| crystal | system | theory | remark | smallest-magnitude principal value of the ¹⁷⁷Hf hyperfine tensor [MHz] | principal component of A(¹⁷⁷Hf) with the second-largest magnitude [MHz] | largest-magnitude principal value of the ¹⁷⁷Hf hyperfine tensor [MHz] |
|---|---|---|---|---|---|---|
| monoclinic HfO2 | Ta–Ba defect pair (Ta_{Hf}–Ba_{Hf}), charge 0, spin 1/2, about C1 symmetry, nucleus: Hf with 7 O at 1.97 to 2.45 Å, 2.27 Å from the atom with the most spin | DFT-HSE06 | this charge is never the stable one; the isotropic part lacks core polarization | -20.4 | -21.4 | -22.7 |